DFT (PBEsol) predicts that AlO3Y (R32) has a static permittivity of 18.0. As measured, AlO3Y (Pnma) has a static permittivity of 15.7 (at microwave frequency).
DFT (PBEsol) predicts that InAl5N6 (P3m1) (at 15 GPa) has a static permittivity of 8.7.